Computed values

[r²SCAN] Zr5Pt3 [P63/mcm], (10-10) surface: E_surf = 1.83 J m-2
[r²SCAN] TiVAl2 [P4/mmm], (110) surface: E_surf = 1.78 J m-2